DFT results

Calculations on a surface Al atom (bonded to 3 O, and to C of the adsorbate; 0.7 Å above the adsorbate-free surface's top heavy atom) beside reacted SiMe3(OH) (split into C2H7OSi (on Al and O) and CH3 (on Al)) on bare (0001) surface of α-Al2O3 (coverage 0.73 per nm²) with HSE06 ΔSCF on r²SCAN+rVV10 geometries (remark: its lab check passed, but had no case like this; its calibration, in a metal, may not carry over; other products may be lower) yield a core-level Al 2p3/2 binding energy (from the vacuum level of the adsorbate-free surface, calibrated to one measured line) of 77.93 eV.